Computed values

| compound | system | method | remark | formation energy referenced to gas-phase CH₄, H₂O and H₂ [eV] |
|---|---|---|---|---|
| CH₃O(ad) on a Rh(111) slab preloaded with 1.9 acac ligands per nm² | 1.57 nm² cell, acac: acetylacetonate | r²SCAN+rVV10//rev-vdW-DF2 | the same calculation in rev-vdW-DF2 missed its lab check on clean surfaces; the slab's lower magnetic state isn't used | 0.79 |